With PBEsol on HSE06 geometries, we obtain for Cr on the Al site in corundum (aluminum(III) oxide) (charge +1, spin 1, about C1 symmetry, nucleus: Cr with 6 O at 1.84 to 1.96 Å, part of the defect and with the most spin) (remark: transition-metal guests' couplings missed their lab check; the orbital term is left out, and may be large) an isotropic ⁵³Cr hyperfine coupling a of 27.3 MHz and an axial ⁵³Cr hyperfine coupling b (A∥ = a + 2b) of 9.74 MHz.

With HSE, we obtain for Cr on the Si site in 3C-carborundum (3C polytype, charge 0, spin 1, about Td symmetry, nucleus: Cr with 4 C at 1.95 Å, part of the defect and with the most spin) (remark: transition-metal guests' couplings missed their lab check; the orbital term is left out, and may be large) an isotropic ⁵³Cr hyperfine coupling a of 16.4 MHz and an axial ⁵³Cr hyperfine coupling b (A∥ = a + 2b) of 0.00 MHz.